Computed values

Compound & System & Functional & Remark & Log10 of the uptake rate on Mo(110) over that on SiO2 (250 °C) & Log10 of the uptake rate on Mo(110) over that on SiO2 (350 °C) \\
\hline
bare Mo(110) versus amorphous SiO2 with 4.1 OH per nm² & initial uptake of dichlorobis(cyclopentadienyl)hafnium with no inhibitor, precursor at 10 Pa & transition-state theory on r2SCAN+rVV10 (no better than guessing on published processes) & this method missed its lab check on sticking probabilities; first steps on ideal surfaces, not a film's selectivity; one patch of a glass that a learned potential made; the reference surface relaxed to a lower form; the slab has a lower form; this approach missed its lab check on selectivity; uptake on Mo(110) may be too high; uptake on SiO2 may be too low & 3.0 & 3.6 \\